Computed values

Compound  System  Functional  Remark  Thermochemical reaction threshold ΔE(0 K) [eV]
the gas-phase dissociative electron attachment e⁻ + CF3CH2OCF2CHF2 → CHF2CFOCH2CF3 + F⁻  parent molecule: 1,1,2,2-tetrafluoroethyl 2,2,2-trifluoroethyl ether  PBE0-D3(BJ)//ωB97X-D3(BJ)  not checked against measurements  1.84